Calculated properties

Crystal & System & Functional & Remark & net Si gain per ALD cycle at a substrate temperature of 400 °C [atoms/nm²] & net Ti gain per ALD cycle at a substrate temperature of 400 °C [atoms/nm²] \\
\hline
thermal ALD of TiSi on Si-terminated TiSi(210) (axes b < c < a) from Ti(N(CH3)2)3Cp, then SiHCl3, then H2 & doses: 10 Pa for 2 s then 100 Pa for 10 s then 100 Pa for 10 s, with 5 s purges & a mean-field microkinetic model on RPBE//rev-vdW-DF2 (worse than guessing on published processes) & this model missed its lab check; the model has no sink for the precursor's carbon, so any that stays limits growth; some by-products' volatility is assumed; etching; that may be false, as this functional puts deposition too far uphill; etching may be this functional's error & -1.9 & -1.9 \\